{"compound": "MgZn7Se8", "space_group": "F-43m", "system": "Sb on Zn's site, an ordered alloy, on the 4b site with 4 Se neighbours at a mean 2.47 Å", "method": "r²SCAN", "Bader charge of the Sb atom (defect charge +2) [e]": 1.08, "Bader charge of the Sb atom (defect charge +1) [e]": 1.01, "Bader charge of the Sb atom (defect charge 0) [e]": 0.70, "Bader charge of the Sb atom (defect charge -1) [e]": 0.50}